Computed values

| Formula | Case | Functional | Remark | Shortest H-bond distance r(H···O), surface S-H donor [Å] | Largest O-O bond length change upon adsorption [Å] |
|---|---|---|---|---|---|
| O3 on zinc-blende ZnS(110) with one H2S per top Zn, two thirds molecular and one third as SH + H | intact molecule, surface coverage 0.82 nm^-2 | r2SCAN+rVV10 | at best metastable, as a reacted form is lower in r2SCAN+rVV10 | 2.11 | 0.038 |